Simulation summary

formula, system, method, remark, CTL (+2/+1) relative to the m-HfO2 VBM [eV]
O vacancy with added NH near the interface of monoclinic HfO2(001) on amorphous SiO2, "interface 1, 0.2 Å deep in the monoclinic HfO2", HISS, one site in one model; a metastable level in HSE06; involves a charge at which the stack's own anions bond to each other; the same calculation in HSE06 missed its lab check, 1.76